| Formula | Space group | System | Functional | Remark | Br–C distance to the 3 nearest C neighbors [Å] | Separation between bromine and its 4th closest neighboring carbon atom [Å] |
|---|---|---|---|---|---|---|
| C | Fd-3m | Br on C's site, charge +1 | PBEsol | from a small supercell, whose images affect the defect strongly | 1.85 | 1.93 |